DFT results

| compound | space group | system | theory | refractive index at λ = 589 nm from the Bethe–Salpeter equation | experiment |
|---|---|---|---|---|---|
| Ge₃Si₃N₈ | R3 | (0001) plane strained biaxially by +0.75% | G0W0+BSE | 2.258 | - |
| MgSiO₃ post-perovskite | - | +1.2% [100] uniaxial strain | HSE06+BSE | 1.820 | unstrained MgSiO3 (phase not stated): refractive index 1.65 (at 589 nm) |
| P₄SeO₇ | P-1 | at 8 GPa | HSE06+BSE | 2.285 | - |
| Al₂YLaO₆ | P4/mmm | - | G0W0+BSE | 2.102 | - |
| AlGaO3 | C2/c | +1.6% biaxial strain in the (001) plane | HSE06+BSE | 1.904 | - |
| Al₆Se₅S | P3m1 | at 1.5 GPa | HSE06+BSE | 2.926 | - |
| ZrCaO₃ | R-3c | - | HSE06+BSE | 2.108 | ZrCaO3 (orthorhombic perovskite, Pnma): refractive index 2.05 (at 589 nm, least principal value) |
| Ge₂SnO₄ | C2/m | - | HSE06+BSE | 2.644 | - |
| SnZrPb₂O₆ | Pmm2 | - | G0W0+BSE | 2.675 | - |
| CdSc2SnO6 | R3 | on the lattice of MgSc2SnO6 | G0W0+BSE | 2.159 | - |
| SnCaBaO₄ | Cmc2₁ | at the lattice parameters of BaSrSnO₄ | G0W0+BSE | 1.970 | - |
| Mg₂SrO₃ | Immm | at the lattice parameters of BaMg₂O₃ | HSE06+BSE | 1.968 | - |
| PbH₃Br | Cmc2₁ | - | HSE06+BSE | 2.194 | - |
| ZnCa₄O₅ | I4 | (001) plane strained biaxially by +1% | HSE06+BSE | 2.060 | - |
| Ca₂SeF₂ | P-3m1 | at the lattice parameters of Ca₂SF₂ | HSE06+BSE | 2.087 | - |
| ZnCaO₂ | Pmmn | - | HSE06+BSE | 2.102 | - |
| BiAsO₄ | I4₁/a | - | HSE06+BSE | 2.336 | refractive index 2.2 (tetrarooseveltite, scheelite type, at 589 nm, mean index) |
| HgI | I4/mmm | at 2 GPa | G0W0+BSE | 3.656 | - |
| monoclinic ZrO₂ | - | - | HSE06+BSE | 2.293 | refractive index 2.13 (monoclinic, at 589 nm) |
| 2H-ScCuO2 | P63/mmc | +1.5% shear strain between [11-20] and [1-100] | HSE06+BSE | 2.504 | - |
| YAP (AlYO₃) | - | - | HSE06+BSE | 2.028 | refractive index 1.938 (at 589 nm) |
| antipolar orthorhombic HfO₂ | - | - | HSE06+BSE | 2.220 | HfO2 (phase not stated): refractive index 1.95 (infrared) |
| cubic NbKO₃ | - | at 8 GPa | HSE06+BSE | 2.565 | NbKO3 (Amm2) at ambient pressure: refractive index 2.2 (single crystal, at 633 nm) |
| Zn₂P₂O₇ | P2₁/c | - | HSE06+BSE | 1.758 | - |
| Sr₂SiH₈ | C2/m | - | G0W0+BSE | 1.942 | - |
| Na2AlGaSSe3 | P1 | - | HSE06+BSE | 2.498 | - |
| SiN₂ | Pa-3 | +1.2% [001] uniaxial strain | HSE06+BSE | 2.340 | - |
| hexagonal La₂O₃ | P-3m1 | - | G0W0+BSE | 2.163 | refractive index 1.89 (at 2000 nm) |
| CdSiO₃ | R-3 | - | G0W0+BSE | 1.970 | CdSiO3 (orthorhombic): refractive index 1.739 (at 589 nm) |
| SnBaCl₄ | P4/mmm | - | G0W0+BSE | 2.037 | - |
| Pb2Sc2O5 | C2/m | - | HSE06+BSE | 2.553 | - |
| MgBeO₂ | I-42d | - | HSE06+BSE | 1.761 | - |